r2SCAN run on TiGeO₄ in P2₁, superlattice with a 4 + 4 repeat (remark: doubtful) finished: hole conductivity effective mass (directional harmonic mean) = 3.555 m0